Relaxed structures from a DFT study of these cases:
- a 2-atom Pd cluster on hydroxylated monoclinic HfO2(-111), with 2.3 terminal OH and 2.3 bridging OH per nm²
- a single Pd adatom on hydroxylated monoclinic HfO2(-111), with 2.3 terminal OH and 2.3 bridging OH per nm²
- a 3-atom Pd cluster on hydroxylated monoclinic HfO2(-111), with 2.3 terminal OH and 2.3 bridging OH per nm²
- a 4-atom Pd cluster on hydroxylated monoclinic HfO2(-111), with 2.3 terminal OH and 2.3 bridging OH per nm²
- a 5-atom Pd cluster on hydroxylated monoclinic HfO2(-111), with 2.3 terminal OH and 2.3 bridging OH per nm²
- a 6-atom Pd cluster on hydroxylated monoclinic HfO2(-111), with 2.3 terminal OH and 2.3 bridging OH per nm²

They can include metastable forms and reference structures, such as a clean host or a free molecule. Learned potentials proposed many of the starting structures, and made any amorphous part.

A slab (H12Hf36O78Pd4, net moment 2 μB), relaxed in r2SCAN+rVV10 with the first 45 atoms held:
130
Lattice="11.8704 0 0 -4.9449 11.0328 0 0 0 29.8" pbc="T T F"
H 5.752 0.768 2.002
H 0.146 4.445 2.002
H 6.412 8.123 2.002
O 6.536 0.736 2.554
O 0.931 4.414 2.554
O 7.197 8.091 2.554
H 7.313 2.318 2.788
H 1.708 5.995 2.788
H -3.897 9.673 2.788
O 7.826 3.063 3.194
O 2.221 6.74 3.194
O -3.384 10.418 3.194
O 10.59 0.437 3.717
O 4.985 4.115 3.717
O -0.62 7.792 3.717
O 4.18 0.523 3.891
O -1.425 4.201 3.891
O 4.84 7.878 3.891
O 1.743 1.993 4.308
Hf 9.5 2.306 4.263
O 8.008 5.67 4.308
Hf 3.895 5.984 4.263
O 2.403 9.348 4.308
Hf -1.71 9.662 4.263
Hf 6.26 0.164 4.484
O 8.253 0.694 4.527
Hf 3.756 2.563 4.467
Hf 0.655 3.842 4.484
O 2.648 4.372 4.527
Hf -1.849 6.241 4.467
Hf 6.92 7.519 4.484
O -2.957 8.05 4.527
Hf 4.416 9.918 4.467
Hf 0.508 0.409 4.787
Hf 6.773 4.087 4.787
Hf 1.168 7.764 4.787
O 5.818 2.115 5.187
O 0.212 5.793 5.187
O 6.478 9.47 5.187
O -0.556 2.245 5.378
O 5.71 5.923 5.378
O 0.105 9.6 5.378
O 8.502 3.201 5.728
O 2.897 6.879 5.728
O -2.708 10.556 5.728
O 3.72 2.798 6.442
O -1.887 6.491 6.421
O 4.365 10.159 6.439
O 6.641 0.182 6.814
O 1.027 3.826 6.79
O 7.273 7.524 6.781
O 0.858 7.657 6.946
O 0.206 0.315 6.953
O 6.468 3.967 6.954
Hf 5.5 1.981 7.295
Hf -0.105 5.652 7.286
Hf 6.138 9.346 7.306
O 4.213 0.416 7.511
O -1.395 4.093 7.486
Hf 5.991 5.971 7.542
O 4.871 7.759 7.548
Hf 0.398 9.656 7.537
Hf -0.275 2.304 7.583
O 9.632 1.689 7.74
Hf 8.526 3.522 7.734
O 4.032 5.334 7.716
Hf 2.905 7.162 7.748
O -1.556 9.04 7.751
Hf -2.696 10.871 7.75
Hf 8.393 0.107 8.043
Hf 2.751 3.787 8.013
Hf -2.85 7.483 7.959
O 8.027 5.512 8.3
O 2.42 9.15 8.332
O 1.765 1.81 8.36
O 1.623 5.616 8.508
O -3.971 9.326 8.5
O 7.249 1.969 8.593
O 4.524 2.871 8.9
O -1.128 6.545 8.85
O 5.167 10.259 8.886
O -0.203 2.79 9.586
O 6.017 6.301 9.571
O 0.447 10.139 9.553
O 8.892 3.648 9.835
O 3.266 7.173 9.861
O -2.345 10.916 9.9
O 2.441 3.703 10.139
O -3.169 7.397 10.069
O 3.067 11.004 10.157
Hf 7.776 5.412 10.442
Hf 2.139 9.042 10.439
Hf 1.469 1.741 10.486
O 0.844 7.517 10.566
Hf 7.692 2.037 10.726
Hf -3.587 9.341 10.744
O 0.26 0.123 10.803
Hf 4.532 3.219 10.845
O 6.524 3.826 10.787
Hf 2.019 5.694 10.802
Hf -1.102 6.943 10.785
O 6.313 8.715 10.877
Hf 5.184 10.515 10.924
O 9.768 1.55 11.027
Hf -1.314 3.563 11.147
O 0.059 5.142 11.085
Hf 5.006 7.1 11.087
Hf -0.56 10.868 11.071
O 5.77 1.457 11.23
O 4.12 5.172 11.402
O -1.523 8.969 11.392
O 3.284 1.651 11.546
O 3.885 8.874 11.512
O -2.349 5.459 11.55
O 0.344 2.582 12.146
O 6.715 6.302 12.135
O 1.051 9.896 12.117
O 8.634 3.073 12.461
O 2.202 6.532 12.625
H 7.207 6.996 12.6
H 1.623 10.426 12.693
H 0.069 1.878 12.765
O -3.792 9.18 12.815
H 8.196 3.748 12.991
Pd 9.536 1.095 13.178
H 2.773 6.111 13.273
H -2.956 9.149 13.292
Pd 3.972 9.56 13.524
Pd 6.42 10.289 13.757
Pd 9.62 0 15.456

A slab (H12Hf36O78Pd4), relaxed in PBEsol with the first 45 atoms held:
130
Lattice="11.8704 0 0 -4.9449 11.0328 0 0 0 29.8" pbc="T T F"
H 5.752 0.768 2.002
H 0.146 4.445 2.002
H 6.412 8.123 2.002
O 6.536 0.736 2.554
O 0.931 4.414 2.554
O 7.197 8.091 2.554
H 7.313 2.318 2.788
H 1.708 5.995 2.788
H -3.897 9.673 2.788
O 7.826 3.063 3.194
O 2.221 6.74 3.194
O -3.384 10.418 3.194
O 10.59 0.437 3.717
O 4.985 4.115 3.717
O -0.62 7.792 3.717
O 4.18 0.523 3.891
O -1.425 4.201 3.891
O 4.84 7.878 3.891
O 1.743 1.993 4.308
Hf 9.5 2.306 4.263
O 8.008 5.67 4.308
Hf 3.895 5.984 4.263
O 2.403 9.348 4.308
Hf -1.71 9.662 4.263
Hf 6.26 0.164 4.484
O 8.253 0.694 4.527
Hf 3.756 2.563 4.467
Hf 0.655 3.842 4.484
O 2.648 4.372 4.527
Hf -1.849 6.241 4.467
Hf 6.92 7.519 4.484
O -2.957 8.05 4.527
Hf 4.416 9.918 4.467
Hf 0.508 0.409 4.787
Hf 6.773 4.087 4.787
Hf 1.168 7.764 4.787
O 5.818 2.115 5.187
O 0.212 5.793 5.187
O 6.478 9.47 5.187
O -0.556 2.245 5.378
O 5.71 5.923 5.378
O 0.105 9.6 5.378
O 8.502 3.201 5.728
O 2.897 6.879 5.728
O -2.708 10.556 5.728
O 3.699 2.765 6.437
O -1.906 6.449 6.431
O 4.367 10.133 6.433
O 6.608 0.155 6.808
O 1.013 3.83 6.787
O 7.278 7.513 6.79
O 0.205 0.296 6.938
O 6.476 3.98 6.935
O 0.867 7.658 6.944
Hf 5.48 1.979 7.305
Hf -0.107 5.652 7.281
Hf 6.153 9.33 7.288
Hf -0.266 2.283 7.535
Hf 5.999 5.961 7.542
O 4.219 0.411 7.616
O -1.383 4.09 7.594
O 4.882 7.77 7.59
Hf 0.388 9.641 7.598
O 9.628 1.679 7.685
Hf 8.513 3.5 7.741
O 4.026 5.367 7.682
Hf 2.901 7.176 7.746
O -1.591 9.037 7.689
Hf -2.697 10.851 7.755
Hf 8.361 0.115 7.983
Hf 2.771 3.803 7.997
Hf -2.847 7.476 7.988
O 8.029 5.474 8.349
O 2.437 9.153 8.344
O 1.744 1.797 8.353
O 7.245 1.961 8.51
O 1.631 5.633 8.504
O -3.976 9.311 8.527
O -1.062 6.661 8.83
O 4.559 3.013 8.854
O 5.201 10.325 8.852
O -0.311 2.547 9.574
O 5.996 6.266 9.572
O 0.375 9.858 9.627
O 8.807 3.533 9.908
O 3.206 7.196 9.908
O -2.399 10.903 9.925
O 2.425 3.679 10.068
O -3.19 7.328 10.083
O 3.085 11.017 10.081
Hf 1.416 1.677 10.481
Hf 7.746 5.38 10.494
Hf 2.106 9.016 10.486
O 5.598 1.371 10.711
Hf 7.579 1.943 10.734
O 0 5.048 10.761
Hf 1.996 5.599 10.787
Hf -1.101 6.864 10.786
Hf -3.575 9.308 10.776
Hf 5.119 10.556 10.81
Hf 4.522 3.258 10.853
O 6.287 8.777 10.852
O 0.187 0.118 10.98
Hf -1.276 3.47 11.048
O 6.524 3.797 10.959
Hf 5.009 7.168 11.04
O 0.915 7.415 11.018
Hf -0.637 10.842 11.199
O -1.522 8.837 11.325
O 9.601 1.573 11.431
O 4.062 5.282 11.425
O 3.226 1.745 11.476
O -2.343 5.335 11.571
O 3.92 9.009 11.554
O 0.399 2.732 12.108
O 6.688 6.39 12.103
O 1.178 10.016 12.104
H 0.934 3.548 12.45
H 7.192 7.144 12.519
H 1.664 10.756 12.544
O 1.729 4.883 12.709
O 7.272 1.554 12.793
O -3.781 8.697 12.824
Pd -3.275 10.778 13.094
H 2.567 4.819 13.202
H -2.911 8.398 13.153
H 8.05 1.589 13.375
Pd 2.768 2.031 13.517
Pd 5.341 2.056 13.459
Pd -0.837 10.864 13.845

A slab (H12Hf36O78Pd4), relaxed in rev-vdW-DF2 with the first 45 atoms held:
130
Lattice="11.8704 0 0 -4.9449 11.0328 0 0 0 29.8" pbc="T T F"
H 5.752 0.768 2.002
H 0.146 4.445 2.002
H 6.412 8.123 2.002
O 6.536 0.736 2.554
O 0.931 4.414 2.554
O 7.197 8.091 2.554
H 7.313 2.318 2.788
H 1.708 5.995 2.788
H -3.897 9.673 2.788
O 7.826 3.063 3.194
O 2.221 6.74 3.194
O -3.384 10.418 3.194
O 10.59 0.437 3.717
O 4.985 4.115 3.717
O -0.62 7.792 3.717
O 4.18 0.523 3.891
O -1.425 4.201 3.891
O 4.84 7.878 3.891
O 1.743 1.993 4.308
Hf 9.5 2.306 4.263
O 8.008 5.67 4.308
Hf 3.895 5.984 4.263
O 2.403 9.348 4.308
Hf -1.71 9.662 4.263
Hf 6.26 0.164 4.484
O 8.253 0.694 4.527
Hf 3.756 2.563 4.467
Hf 0.655 3.842 4.484
O 2.648 4.372 4.527
Hf -1.849 6.241 4.467
Hf 6.92 7.519 4.484
O -2.957 8.05 4.527
Hf 4.416 9.918 4.467
Hf 0.508 0.409 4.787
Hf 6.773 4.087 4.787
Hf 1.168 7.764 4.787
O 5.818 2.115 5.187
O 0.212 5.793 5.187
O 6.478 9.47 5.187
O -0.556 2.245 5.378
O 5.71 5.923 5.378
O 0.105 9.6 5.378
O 8.502 3.201 5.728
O 2.897 6.879 5.728
O -2.708 10.556 5.728
O -1.913 6.445 6.447
O 4.362 10.127 6.448
O 3.694 2.762 6.452
O 6.611 0.152 6.822
O 1.015 3.825 6.802
O 7.282 7.511 6.807
O 0.203 0.291 6.958
O 6.472 3.974 6.955
O 0.863 7.654 6.962
Hf 5.481 1.981 7.326
Hf -0.108 5.654 7.303
Hf 6.154 9.332 7.311
O 4.218 0.409 7.646
Hf -0.269 2.278 7.561
O -1.385 4.087 7.624
Hf 5.998 5.957 7.569
O 4.881 7.767 7.619
Hf 0.387 9.636 7.627
O 9.623 1.669 7.695
O 4.024 5.355 7.694
O -1.593 9.028 7.702
Hf 8.509 3.492 7.76
Hf 2.899 7.168 7.765
Hf -2.698 10.843 7.775
Hf 8.358 0.103 8.014
Hf 2.766 3.791 8.028
Hf -2.851 7.464 8.021
O 1.751 1.79 8.383
O 8.03 5.467 8.381
O 2.438 9.146 8.376
O 1.626 5.625 8.538
O 7.237 1.952 8.552
O -3.979 9.306 8.57
O 4.559 3.001 8.899
O -1.058 6.658 8.873
O 5.203 10.318 8.894
O -0.316 2.526 9.613
O 5.988 6.248 9.613
O 0.369 9.85 9.671
O 8.811 3.52 9.945
O 3.208 7.186 9.946
O -2.39 10.897 9.973
O 2.417 3.666 10.12
O -3.194 7.317 10.134
O 3.079 11.004 10.131
Hf 1.427 1.668 10.523
Hf 7.743 5.365 10.543
Hf 2.108 9.006 10.534
O 5.591 1.356 10.791
Hf 7.576 1.929 10.798
O -0.005 5.028 10.796
Hf -1.104 6.853 10.843
Hf -3.577 9.297 10.848
Hf 4.511 3.24 10.911
Hf 1.991 5.588 10.856
O 6.287 8.756 10.9
Hf 5.123 10.544 10.866
O 0.192 0.106 11.028
O 6.518 3.783 11.006
Hf -1.282 3.454 11.104
Hf 5.002 7.149 11.101
O 0.911 7.407 11.075
Hf -0.643 10.829 11.27
O -1.522 8.828 11.395
O 9.606 1.555 11.493
O 4.057 5.263 11.49
O 3.21 1.737 11.579
O -2.35 5.319 11.648
O 3.916 8.993 11.631
O 0.392 2.704 12.178
O 6.674 6.35 12.175
O 1.182 9.992 12.175
H 0.906 3.499 12.541
H 7.176 7.083 12.618
H 1.684 10.698 12.641
O 1.708 4.936 12.8
O 7.295 1.588 12.876
O -3.788 8.661 12.901
Pd -3.264 10.745 13.242
H 2.516 4.919 13.342
H -2.941 8.336 13.258
H 8.078 1.62 13.451
Pd 5.367 2.115 13.62
Pd 2.769 2.027 13.696
Pd -0.786 10.866 13.951

A slab (H12Hf36O78Pd4, net moment 2 μB), relaxed in PBEsol with the first 45 atoms held:
130
Lattice="11.8704 0 0 -4.9449 11.0328 0 0 0 29.8" pbc="T T F"
H 5.752 0.768 2.002
H 0.146 4.445 2.002
H 6.412 8.123 2.002
O 6.536 0.736 2.554
O 0.931 4.414 2.554
O 7.197 8.091 2.554
H 7.313 2.318 2.788
H 1.708 5.995 2.788
H -3.897 9.673 2.788
O 7.826 3.063 3.194
O 2.221 6.74 3.194
O -3.384 10.418 3.194
O 10.59 0.437 3.717
O 4.985 4.115 3.717
O -0.62 7.792 3.717
O 4.18 0.523 3.891
O -1.425 4.201 3.891
O 4.84 7.878 3.891
O 1.743 1.993 4.308
Hf 9.5 2.306 4.263
O 8.008 5.67 4.308
Hf 3.895 5.984 4.263
O 2.403 9.348 4.308
Hf -1.71 9.662 4.263
Hf 6.26 0.164 4.484
O 8.253 0.694 4.527
Hf 3.756 2.563 4.467
Hf 0.655 3.842 4.484
O 2.648 4.372 4.527
Hf -1.849 6.241 4.467
Hf 6.92 7.519 4.484
O -2.957 8.05 4.527
Hf 4.416 9.918 4.467
Hf 0.508 0.409 4.787
Hf 6.773 4.087 4.787
Hf 1.168 7.764 4.787
O 5.818 2.115 5.187
O 0.212 5.793 5.187
O 6.478 9.47 5.187
O -0.556 2.245 5.378
O 5.71 5.923 5.378
O 0.105 9.6 5.378
O 8.502 3.201 5.728
O 2.897 6.879 5.728
O -2.708 10.556 5.728
O 3.721 2.801 6.442
O -1.887 6.492 6.421
O 4.365 10.16 6.44
O 6.641 0.184 6.818
O 1.026 3.827 6.789
O 7.272 7.527 6.782
O 0.86 7.659 6.94
O 0.21 0.315 6.951
O 6.472 3.967 6.951
Hf 5.498 1.978 7.289
Hf -0.106 5.649 7.279
Hf 6.134 9.342 7.303
O 4.212 0.417 7.515
O -1.397 4.093 7.489
Hf 5.995 5.973 7.538
O 4.868 7.756 7.549
Hf 0.401 9.66 7.534
Hf -0.271 2.306 7.582
O 9.633 1.69 7.741
Hf 8.522 3.518 7.734
O 4.034 5.337 7.718
Hf 2.899 7.157 7.748
O -1.558 9.046 7.745
Hf -2.701 10.87 7.75
Hf 2.75 3.795 8.017
Hf -2.849 7.489 7.961
Hf 8.398 0.108 8.052
O 8.027 5.512 8.299
O 2.413 9.147 8.335
O 1.767 1.813 8.358
O 1.622 5.617 8.498
O -3.971 9.324 8.5
O 7.25 1.966 8.597
O -1.12 6.563 8.844
O 4.528 2.881 8.894
O 5.162 10.25 8.887
O -0.206 2.783 9.581
O 6.019 6.298 9.566
O 0.438 10.124 9.555
O 8.889 3.647 9.832
O 3.255 7.175 9.872
O -2.349 10.915 9.901
O 2.444 3.706 10.141
O -3.169 7.397 10.066
O 3.068 10.996 10.164
Hf 7.777 5.408 10.437
Hf 2.135 9.039 10.438
Hf 1.465 1.738 10.481
O 0.846 7.512 10.621
Hf 7.693 2.04 10.723
Hf -3.587 9.345 10.738
O 0.255 0.12 10.79
Hf 4.53 3.214 10.838
O 6.528 3.825 10.806
Hf 2.016 5.69 10.823
Hf -1.108 6.938 10.781
O 6.309 8.712 10.878
Hf 5.182 10.504 10.936
O 9.769 1.549 11.013
Hf -1.312 3.561 11.146
O 0.045 5.138 11.058
Hf 5.013 7.089 11.086
Hf -0.56 10.866 11.072
O 5.769 1.457 11.221
O 4.13 5.175 11.404
O -1.539 8.972 11.402
O 3.289 1.651 11.536
O -2.351 5.46 11.55
O 3.868 8.845 11.543
O 0.341 2.571 12.133
O 6.724 6.31 12.129
O 1.044 9.898 12.113
O 8.663 3.079 12.448
H 7.217 7.038 12.567
H 0.018 1.843 12.729
O 2.141 6.375 12.691
H 1.639 10.421 12.693
O -3.814 9.172 12.815
H 8.24 3.775 12.982
Pd 9.59 1.142 13.14
H 2.774 5.958 13.296
H -2.958 9.158 13.279
Pd 4.026 9.628 13.476
Pd 6.467 10.334 13.73
Pd 9.671 0.049 15.409

A slab (H12Hf36O78Pd4, net moment 2 μB), relaxed in rev-vdW-DF2 with the first 45 atoms held:
130
Lattice="11.8704 0 0 -4.9449 11.0328 0 0 0 29.8" pbc="T T F"
H 5.752 0.768 2.002
H 0.146 4.445 2.002
H 6.412 8.123 2.002
O 6.536 0.736 2.554
O 0.931 4.414 2.554
O 7.197 8.091 2.554
H 7.313 2.318 2.788
H 1.708 5.995 2.788
H -3.897 9.673 2.788
O 7.826 3.063 3.194
O 2.221 6.74 3.194
O -3.384 10.418 3.194
O 10.59 0.437 3.717
O 4.985 4.115 3.717
O -0.62 7.792 3.717
O 4.18 0.523 3.891
O -1.425 4.201 3.891
O 4.84 7.878 3.891
O 1.743 1.993 4.308
Hf 9.5 2.306 4.263
O 8.008 5.67 4.308
Hf 3.895 5.984 4.263
O 2.403 9.348 4.308
Hf -1.71 9.662 4.263
Hf 6.26 0.164 4.484
O 8.253 0.694 4.527
Hf 3.756 2.563 4.467
Hf 0.655 3.842 4.484
O 2.648 4.372 4.527
Hf -1.849 6.241 4.467
Hf 6.92 7.519 4.484
O -2.957 8.05 4.527
Hf 4.416 9.918 4.467
Hf 0.508 0.409 4.787
Hf 6.773 4.087 4.787
Hf 1.168 7.764 4.787
O 5.818 2.115 5.187
O 0.212 5.793 5.187
O 6.478 9.47 5.187
O -0.556 2.245 5.378
O 5.71 5.923 5.378
O 0.105 9.6 5.378
O 8.502 3.201 5.728
O 2.897 6.879 5.728
O -2.708 10.556 5.728
O -1.893 6.489 6.434
O 3.716 2.799 6.457
O 4.361 10.158 6.455
O 6.646 0.182 6.832
O 1.03 3.823 6.805
O 7.276 7.526 6.796
O 0.205 0.311 6.97
O 6.468 3.962 6.972
O 0.858 7.655 6.96
Hf 5.498 1.981 7.312
Hf -0.105 5.652 7.3
Hf 6.136 9.346 7.324
O 4.21 0.415 7.534
O -1.398 4.091 7.512
Hf -0.271 2.302 7.611
Hf 5.995 5.97 7.564
O 4.867 7.756 7.573
Hf 0.401 9.657 7.559
O 4.035 5.328 7.736
O 9.63 1.682 7.758
Hf 8.521 3.512 7.754
Hf 2.899 7.15 7.769
O -1.558 9.038 7.765
Hf -2.702 10.864 7.769
Hf 2.748 3.784 8.047
Hf -2.851 7.479 7.989
Hf 8.394 0.098 8.079
O 8.027 5.507 8.33
O 1.766 1.806 8.392
O 2.417 9.142 8.367
O 1.618 5.61 8.534
O -3.977 9.32 8.539
O 7.245 1.958 8.636
O 4.527 2.864 8.94
O -1.12 6.552 8.882
O 5.168 10.246 8.931
O -0.216 2.764 9.626
O 6.013 6.293 9.607
O 0.436 10.124 9.594
O 8.895 3.642 9.873
O 3.262 7.165 9.911
O -2.346 10.91 9.938
O -3.173 7.389 10.11
O 2.441 3.698 10.187
O 3.066 10.988 10.212
Hf 1.463 1.73 10.532
Hf 7.777 5.403 10.485
Hf 2.138 9.032 10.484
O 0.846 7.504 10.66
Hf 7.688 2.03 10.778
O 6.519 3.821 10.839
Hf -1.109 6.929 10.832
Hf -3.587 9.336 10.799
O 0.252 0.113 10.866
Hf 4.525 3.207 10.898
Hf 2.013 5.68 10.883
O 6.309 8.703 10.936
Hf 5.175 10.497 10.991
O 9.765 1.537 11.089
O 0.041 5.121 11.095
Hf 5.012 7.082 11.147
Hf -0.562 10.855 11.133
Hf -1.32 3.551 11.211
O 5.768 1.448 11.291
O 4.119 5.168 11.479
O -1.532 8.96 11.458
O 3.278 1.639 11.614
O -2.357 5.455 11.623
O 3.864 8.841 11.611
O 0.354 2.583 12.208
O 6.723 6.288 12.2
O 1.047 9.88 12.181
O 8.631 3.071 12.521
H 7.223 6.987 12.672
H 0.076 1.876 12.839
O 2.094 6.361 12.768
H 1.628 10.395 12.779
O -3.795 9.161 12.886
H 8.194 3.763 13.05
Pd 9.55 1.096 13.253
H 2.699 5.954 13.408
H -2.946 9.131 13.361
Pd 4.013 9.552 13.608
Pd 6.469 10.299 13.869
Pd 9.639 0.011 15.556

A slab (H12Hf36O78Pd5, net moment 2 μB), relaxed in r2SCAN+rVV10 with the first 45 atoms held:
131
Lattice="11.8704 0 0 -4.9449 11.0328 0 0 0 29.8" pbc="T T F"
H 5.752 0.768 2.002
H 0.146 4.445 2.002
H 6.412 8.123 2.002
O 6.536 0.736 2.554
O 0.931 4.414 2.554
O 7.197 8.091 2.554
H 7.313 2.318 2.788
H 1.708 5.995 2.788
H -3.897 9.673 2.788
O 7.826 3.063 3.194
O 2.221 6.74 3.194
O -3.384 10.418 3.194
O 10.59 0.437 3.717
O 4.985 4.115 3.717
O -0.62 7.792 3.717
O 4.18 0.523 3.891
O -1.425 4.201 3.891
O 4.84 7.878 3.891
O 1.743 1.993 4.308
Hf 9.5 2.306 4.263
O 8.008 5.67 4.308
Hf 3.895 5.984 4.263
O 2.403 9.348 4.308
Hf -1.71 9.662 4.263
Hf 6.26 0.164 4.484
O 8.253 0.694 4.527
Hf 3.756 2.563 4.467
Hf 0.655 3.842 4.484
O 2.648 4.372 4.527
Hf -1.849 6.241 4.467
Hf 6.92 7.519 4.484
O -2.957 8.05 4.527
Hf 4.416 9.918 4.467
Hf 0.508 0.409 4.787
Hf 6.773 4.087 4.787
Hf 1.168 7.764 4.787
O 5.818 2.115 5.187
O 0.212 5.793 5.187
O 6.478 9.47 5.187
O -0.556 2.245 5.378
O 5.71 5.923 5.378
O 0.105 9.6 5.378
O 8.502 3.201 5.728
O 2.897 6.879 5.728
O -2.708 10.556 5.728
O 3.719 2.778 6.441
O -1.895 6.468 6.424
O 4.358 10.149 6.447
O 6.637 0.17 6.82
O 1.019 3.823 6.787
O 7.266 7.533 6.778
O 0.862 7.654 6.941
O 0.199 0.304 6.955
O 6.465 3.96 6.955
Hf 5.504 1.977 7.3
Hf -0.109 5.655 7.288
Hf 6.125 9.352 7.318
O -1.392 4.097 7.544
Hf 5.993 5.971 7.53
Hf 0.395 9.65 7.54
O 4.221 0.414 7.565
Hf -0.282 2.293 7.585
O 4.866 7.757 7.572
O 9.619 1.685 7.71
Hf 8.521 3.51 7.736
O 4.028 5.335 7.702
O -1.575 9.05 7.694
Hf -2.698 10.859 7.747
Hf 2.904 7.154 7.756
Hf 2.754 3.779 7.99
Hf -2.851 7.489 7.953
Hf 8.392 0.095 8.064
O 1.775 1.802 8.344
O 8.028 5.516 8.285
O 2.409 9.138 8.353
O 1.616 5.612 8.513
O -3.979 9.322 8.521
O 7.244 1.953 8.599
O -1.07 6.665 8.832
O 4.53 2.894 8.892
O 5.155 10.265 8.905
O -0.229 2.667 9.594
O 6.001 6.281 9.557
O 0.394 10.005 9.586
O 8.851 3.654 9.832
O 3.206 7.165 9.894
O -2.37 10.902 9.903
O -3.177 7.376 10.05
O 2.437 3.668 10.096
O 3.03 10.968 10.186
Hf 7.751 5.414 10.433
Hf 1.463 1.71 10.467
Hf 2.115 9.017 10.474
Hf 7.665 2.025 10.743
Hf 4.506 3.226 10.841
O 6.487 3.827 10.806
O -0.041 5.078 10.81
Hf 1.958 5.591 10.806
Hf -1.115 6.914 10.788
Hf -3.624 9.31 10.753
O 0.26 0.107 10.899
O 6.276 8.73 10.852
O 9.721 1.548 10.968
O 0.886 7.444 10.955
Hf 5.159 10.573 10.967
Hf -1.369 3.518 11.134
Hf 5.005 7.11 11.068
Hf -0.591 10.851 11.08
O 5.716 1.448 11.163
O 4.063 5.23 11.434
O -1.552 8.969 11.409
O 3.258 1.661 11.554
O -2.365 5.457 11.565
O 3.829 8.83 11.599
O 0.382 2.677 12.149
O 6.696 6.306 12.106
O 1.036 9.944 12.143
O 8.559 3.133 12.444
H 7.218 7.019 12.535
H 0.893 3.428 12.563
O 1.696 4.96 12.73
H 1.606 10.521 12.677
O -3.766 8.629 12.761
H 8.136 3.894 12.859
H -2.886 8.582 13.151
H 2.483 4.938 13.282
Pd 4.253 9.858 13.39
Pd 11.22 1.249 13.562
Pd 8.685 1.409 13.698
Pd 6.746 9.704 14.014
Pd 10.044 -0.001 15.467

A slab (H12Hf36O78Pd5), relaxed in r2SCAN+rVV10 with the first 45 atoms held:
131
Lattice="11.8704 0 0 -4.9449 11.0328 0 0 0 29.8" pbc="T T F"
H 5.752 0.768 2.002
H 0.146 4.445 2.002
H 6.412 8.123 2.002
O 6.536 0.736 2.554
O 0.931 4.414 2.554
O 7.197 8.091 2.554
H 7.313 2.318 2.788
H 1.708 5.995 2.788
H -3.897 9.673 2.788
O 7.826 3.063 3.194
O 2.221 6.74 3.194
O -3.384 10.418 3.194
O 10.59 0.437 3.717
O 4.985 4.115 3.717
O -0.62 7.792 3.717
O 4.18 0.523 3.891
O -1.425 4.201 3.891
O 4.84 7.878 3.891
O 1.743 1.993 4.308
Hf 9.5 2.306 4.263
O 8.008 5.67 4.308
Hf 3.895 5.984 4.263
O 2.403 9.348 4.308
Hf -1.71 9.662 4.263
Hf 6.26 0.164 4.484
O 8.253 0.694 4.527
Hf 3.756 2.563 4.467
Hf 0.655 3.842 4.484
O 2.648 4.372 4.527
Hf -1.849 6.241 4.467
Hf 6.92 7.519 4.484
O -2.957 8.05 4.527
Hf 4.416 9.918 4.467
Hf 0.508 0.409 4.787
Hf 6.773 4.087 4.787
Hf 1.168 7.764 4.787
O 5.818 2.115 5.187
O 0.212 5.793 5.187
O 6.478 9.47 5.187
O -0.556 2.245 5.378
O 5.71 5.923 5.378
O 0.105 9.6 5.378
O 8.502 3.201 5.728
O 2.897 6.879 5.728
O -2.708 10.556 5.728
O 3.698 2.772 6.436
O -1.902 6.451 6.433
O 4.365 10.137 6.432
O 6.61 0.154 6.806
O 1.019 3.835 6.794
O 7.274 7.501 6.784
O 0.203 0.298 6.945
O 6.473 3.981 6.94
O 0.866 7.655 6.951
Hf 5.478 1.989 7.311
Hf -0.103 5.657 7.288
Hf 6.153 9.333 7.291
Hf -0.266 2.286 7.538
Hf 5.991 5.958 7.549
O 4.22 0.407 7.614
O -1.379 4.091 7.579
O 4.881 7.77 7.592
Hf 0.385 9.642 7.591
O 9.634 1.68 7.696
Hf 8.521 3.502 7.74
O 4.017 5.368 7.689
Hf 2.905 7.179 7.747
O -1.587 9.022 7.687
Hf -2.694 10.84 7.752
Hf 8.359 0.115 7.982
Hf 2.773 3.794 8.012
Hf -2.854 7.464 7.985
O 1.763 1.794 8.346
O 8.03 5.475 8.35
O 2.44 9.159 8.346
O 7.249 1.966 8.512
O 1.624 5.641 8.532
O -3.984 9.293 8.509
O 4.543 2.995 8.852
O -1.072 6.626 8.854
O 5.192 10.319 8.854
O -0.269 2.611 9.574
O 6 6.277 9.58
O 0.391 9.888 9.622
O 8.847 3.545 9.905
O 3.216 7.216 9.913
O -2.404 10.835 9.892
O 2.429 3.704 10.106
O -3.19 7.338 10.093
O 3.092 11.03 10.096
Hf 1.469 1.663 10.463
Hf 7.748 5.38 10.49
Hf 2.12 9.041 10.486
Hf 7.601 1.964 10.746
O 5.645 1.368 10.777
Hf 2.011 5.637 10.799
Hf -1.105 6.882 10.804
Hf -3.581 9.31 10.787
Hf 5.142 10.572 10.809
O 0.207 0.11 10.907
Hf 4.523 3.2 10.884
O 6.532 3.802 10.9
O 0.032 5.07 10.921
O 6.29 8.779 10.852
O 0.908 7.451 10.964
Hf -1.255 3.471 11.055
Hf 5.015 7.192 11.051
Hf -0.65 10.853 11.163
O 9.639 1.582 11.425
O 3.26 1.654 11.356
O 4.084 5.319 11.438
O -1.525 8.841 11.358
O -2.347 5.337 11.585
O 3.924 9.027 11.566
O 0.403 2.61 12.121
O 6.688 6.379 12.119
O 1.161 10.008 12.16
H 1.687 10.728 12.547
H 7.184 7.068 12.592
H 1.018 3.1 12.691
O 7.315 1.769 12.818
O 1.964 5.425 12.877
O -3.772 8.965 12.859
H -2.951 8.619 13.232
Pd -3.059 11.004 13.192
Pd 3.563 4.009 13.279
H 8.095 1.811 13.378
H 1.157 5.448 13.395
Pd 5.383 2.214 13.67
Pd -0.554 10.865 13.832
Pd 3.057 1.886 14.557
